DFT results

Crystal; Space group; Case; Theory; Remark; Result
HfO2; Pca21; C on O's site next to Y on Hf's site, in its lowest form at each charge; r2SCAN; not checked against measurements; defect relaxation volume for q = 0 9.6 Å³
monoclinic zirconia; -; (Y_Zr–F_i) defect complex, global-minimum configuration found for each charge state; HSE06; not checked against measurements; "defect relaxation volume in charge state -2 at E_F = E_VBM 7.9 Å³; ΔV_rel (q = -2, E_F = E_C) 9.0 Å³; rate of change of the formation energy with equibiaxial tensile strain in (001), charge -2, Fermi level at the top of the valence band -161 meV/%; slope of defect formation energy vs. tensile strain, uniaxial stress along [100], charge -2, Fermi level at the valence band edge -62 meV/%"
cubic Y2O3; Ia-3; Al on Y's site next to Al on Y's site, in its lowest form at each charge; r2SCAN; not checked against measurements; "defect relaxation volume for q = 0 -25.8 Å³; minimum dE_f/dε over defect orientations for biaxial tensile strain in the (001) plane, charge state 0 177 meV/%; (dE_f/dε_∥)_max over orientations, (001) biaxial strain, tension positive, q = 0 336 meV/%; strain derivative of the defect formation energy for uniaxial stress along [110] (tensile strain positive), charge state 0, minimum over defect orientations 31 meV/%; rate of change of the formation energy with uniaxial-stress tensile strain along [110], q = 0, highest value over orientations 188 meV/%"
MgO; Fm-3m; Li on Mg's site next to N on O's site, in its lowest form at each charge; DD-r²SCAN; not checked against measurements; "defect relaxation volume in charge state +3 at E_F = E_VBM 14.5 Å³; ΔV_rel (q = +3, E_F = E_C) 45.6 Å³"
wurtzite aluminum nitride; No. 186; (Sc_Al–Sc_Al) defect complex, global-minimum configuration found for each charge state; DD-r²SCAN; not checked against measurements; "defect relaxation volume for q = 0 14.0 Å³; strain derivative of the formation energy in charge state 0 under tensile biaxial strain in the (001) plane -394 meV/%; strain derivative of the defect formation energy for uniaxial stress along [100] (tensile strain positive), charge state 0, minimum over defect orientations -143 meV/%; rate of change of the formation energy with uniaxial-stress tensile strain along [100], q = 0, highest value over orientations -139 meV/%"
alpha-alumina; -; (C_O–Hf_Al) defect complex, global-minimum configuration found for each charge state; DD-r²SCAN; not checked against measurements; defect relaxation volume for q = 0 15.4 Å³
BAs (boron arsenide); No. 216; N on As's site at the coherent twin boundary on (111), twinned by rotation, not reflection, net charge 0; r²SCAN (VASP); -; relaxation volume at a bulk-like site far from the fault plane -18.2 Å³
α-quartz silica; No. 154; (Hf_Si–V_Si) defect complex, global-minimum configuration found for each charge state; HSE06; "depends on the cell's size; not checked against measurements"; "defect relaxation volume for q = 0 2.1 Å³; strain derivative of the formation energy in charge state 0 under tensile biaxial strain in the (001) plane -57 meV/%; strain derivative of the defect formation energy for uniaxial stress along [100] (tensile strain positive), charge state 0, minimum over defect orientations -58 meV/%; rate of change of the formation energy with uniaxial-stress tensile strain along [100], q = 0, highest value over orientations -10 meV/%"